Within r2SCAN, orthorhombic Pt$_3$Ta$_2$Se$_8$ in Pbam, #55 is found to have a density of 8.64 g/cm³, an energy above competing phases of -52 meV/atom and a cohesive energy of 4.83 eV/atom. Within r2SCAN, cubic ZnRh$_2$Hf in Fm$\bar{3}$m, #225 is found to have a density of 12.37 g/cm³, a cohesive energy of 5.58 eV/atom and a states at Fermi level of 0.148 per eV per atom. trigonal ZnCuLaAs$_2$ in P3m1, #156 was studied in r2SCAN+rVV10, where its density equals 6.64 g/cm³, its energy above competing phases equals 7 meV/atom and its cohesive energy equals 4.08 eV/atom. orthorhombic LaCaSi$_2$H$_2$ in Amm2, #38 was studied in PBEsol, where its density equals 3.97 g/cm³ and its states at Fermi level equals 0.23 per eV per atom. Within r2SCAN, tetragonal Co$_2$LuB$_2$C in I4/mmm, #139 is found to have a density of 8.71 g/cm³, an energy above competing phases of 26 meV/atom, a cohesive energy of 6.06 eV/atom and a states at Fermi level of 0.44 per eV per atom. Within r2SCAN+rVV10, Tl2SrSe2 in R-3m is found to have a density of 6.93 g/cm³, an energy above competing phases of 9 meV/atom and a cohesive energy of 3.61 eV/atom. orthorhombic TiLi$_2$K$_2$Se$_4$ in Ibam, #72 was studied in r2SCAN, where its density equals 3.20 g/cm³, its energy above competing phases equals -18 meV/atom and its cohesive energy equals 3.65 eV/atom. Within r2SCAN+rVV10, monoclinic SrGeP$_2$S$_6$ in P2$_1$, #4 is found to have a density of 2.99 g/cm³, an energy above competing phases of 32 meV/atom and a cohesive energy of 3.95 eV/atom. Li3ScAs2 in P-3m1 was studied in r2SCAN, where its density equals 3.74 g/cm³, its energy above competing phases equals 25 meV/atom and its cohesive energy equals 3.47 eV/atom. Within r2SCAN, tetragonal Cu$_2$Mg$_2$Ca in P4/mmm, #123 is found to have a density of 3.50 g/cm³, an energy above competing phases of 74 meV/atom, a cohesive energy of 2.71 eV/atom and a states at Fermi level of 0.47 per eV per atom. ZrI3 in P63/mcm was studied in r2SCAN+D4, where its density equals 5.00 g/cm³, its energy above competing phases equals 7 meV/atom and its states at Fermi level equals 0.34 per eV per atom. In experiments on it, the density is 5.18 g/cm³ (hexagonal). Within r2SCAN, orthorhombic Ti$_2$BC in Cmcm, #63 is found to have a density of 4.68 g/cm³, an energy above competing phases of 34 meV/atom, a cohesive energy of 6.74 eV/atom and a states at Fermi level of 0.36 per eV per atom. triclinic CoSr$_2$SbO$_6$ in P$\bar{1}$, #2 was studied in r2SCAN+U, where its density equals 6.06 g/cm³ and its energy above competing phases equals -2 meV/atom. Within r2SCAN, monoclinic GaBr$_2$O$_6$Cl in C2, #5 is found to have a density of 3.22 g/cm³ and a cohesive energy of 2.59 eV/atom. Within r2SCAN+rVV10, trigonal Cu$_4$LaPO in P$\bar{3}$, #147 is found to have a density of 7.14 g/cm³, an energy above competing phases of 129 meV/atom, a cohesive energy of 4.90 eV/atom and a states at Fermi level of 0.30 per eV per atom. trigonal SrBaH$_3$ in P3m1, #156 was studied in r2SCAN, where its density equals 3.77 g/cm³, its cohesive energy equals 2.70 eV/atom and its states at Fermi level equals 0.208 per eV per atom. tetragonal BePd$_3$ in I$\bar{4}$2m, #121 was studied in r2SCAN, where its density equals 10.41 g/cm³, its energy above competing phases equals 16 meV/atom, its cohesive energy equals 4.39 eV/atom and its states at Fermi level equals 0.34 per eV per atom. Within r2SCAN+rVV10, tetragonal CdTl$_2$SiTe$_4$ in I$\bar{4}$2m, #121 is found to have a density of 6.99 g/cm³, an energy above competing phases of -20 meV/atom and a cohesive energy of 2.96 eV/atom. In experiments on CdTl2SiTe4 (I-42m), the density is 7.075 g/cm³ (tetragonal, X-ray density). Within r2SCAN+rVV10, NbCl4 in C2/m is found to have a density of 3.21 g/cm³, an energy above competing phases of -16 meV/atom and a cohesive energy of 4.02 eV/atom. When it is measured, the density is 3.2 g/cm³ (monoclinic, 298 K). Within r2SCAN+rVV10, MgO2 in Pa-3 is found to have a density of 3.34 g/cm³, an energy above competing phases of 109 meV/atom and a cohesive energy of 4.44 eV/atom. Experimentally, it has a density of 3.3 g/cm³ and a cohesive energy of 303.6 kcal/mol, or 4.388 eV per atom (single crystal, atomization enthalpy at 298.15 K). Within r2SCAN+rVV10, Sr3GeO in Pnma is found to have a density of 4.59 g/cm³, an energy above competing phases of -22 meV/atom and a cohesive energy of 4.19 eV/atom. Within r2SCAN, tetragonal WHfN in P4/nmm, #129 is found to have a density of 15.75 g/cm³, a cohesive energy of 7.58 eV/atom and a states at Fermi level of 0.421 per eV per atom. tetragonal Nb$_2$CsCSe$_2$ in P4/mmm, #123 was studied in r2SCAN+rVV10, where its density equals 5.85 g/cm³, its energy above competing phases equals 361 meV/atom, its cohesive energy equals 5.29 eV/atom and its states at Fermi level equals 0.57 per eV per atom. Within r2SCAN+rVV10, In2Si2O7 in C2/m is found to have a density of 5.05 g/cm³, an energy above competing phases of -27 meV/atom and a cohesive energy of 5.73 eV/atom. As measured, it has a density of 5112 kg/m³, or 5.112 g/cm³. orthorhombic Cu$_8$Sr$_3$BaO$_{16}$ in Cmmm, #65 was studied in PBEsol, where its density equals 4.87 g/cm³. Within PBE, Th3Pd3Hg in R-3 is found to have a density of 11.89 g/cm³, an energy above competing phases of 73 meV/atom, a cohesive energy of 4.94 eV/atom and a states at Fermi level of 0.99 per eV per atom. RbSnF3 in Pnma was studied in r2SCAN+rVV10, where its density equals 4.38 g/cm³, its energy above competing phases equals 20 meV/atom and its cohesive energy equals 4.12 eV/atom. Within r2SCAN, hexagonal U$_3$ThB$_8$ in P6/mmm, #191 is found to have a density of 12.20 g/cm³, an energy above competing phases of 60 meV/atom, a cohesive energy of 6.51 eV/atom and a states at Fermi level of 0.61 per eV per atom. Within r2SCAN, K2Cu5Te5 in Cmcm is found to have a density of 5.53 g/cm³, an energy above competing phases of -4 meV/atom, a cohesive energy of 3.15 eV/atom and a states at Fermi level of 0.19 per eV per atom. hexagonal PtLi$_2$Si in P6$_3$/mmc, #194 was studied in r2SCAN, where its density equals 6.32 g/cm³, its energy above competing phases equals 92 meV/atom, its cohesive energy equals 3.99 eV/atom and its states at Fermi level equals 0.40 per eV per atom. Within PBEsol, orthorhombic NaHSe (sodium hydrogen selenide) in Pmn2$_1$, #31 is found to have a density of 3.02 g/cm³. orthorhombic BeCa$_4$Si$_2$N$_6$ in Fddd, #70 was studied in r2SCAN, where its density equals 3.06 g/cm³ and its cohesive energy equals 5.10 eV/atom.